Task: estimate the DFT (PBE) result for YNiSi (space group Pnma).
Answer: maximum atom-resolved spin moment 0.000 Bohr magnetons

Task: estimate the PBE+U result for Mn2TiV2O8 (space group P2_1/c).
Answer: maximum atom-resolved spin moment 4.540 Bohr magnetons

Task: estimate the DFT (PBE) result for Hf4Fe2B (space group Fd-3m).
Answer: maximum atom-resolved spin moment 1.460 Bohr magnetons

Task: estimate the DFT (LDA) result for MnGeS2 (space group C2/m) (in the unit cell of MnSnS2).
Answer: maximum atom-resolved spin moment 4.460 Bohr magnetons